Calculated properties

Formula, Space group, Method, Formation energy [eV/atom]
Au3La3SbP2H3, R3, DFT-LDA, -0.88
Fe2La2Si2C, C2/m, r²SCAN, -0.51